Hf2TeSeS8 in P-1 | vdW-DF3-opt2 (remark: doubtful: the cell and its end members may not have kept one structure) | energy relative to the composition-weighted average of HfTeS4 and HfSeS4 in their C2/m forms 4.329 meV per atom